Simulation summary

DFT-PBEsol gives an atomically thin sheet of TiNI an ionization energy of 5.3 eV.
PBEsol+D3(BJ) predicts that the (100) surface plane of InGa₂Sb₃ in I-4m2 (8.8 Å film) has an ionization energy of 4.5 eV.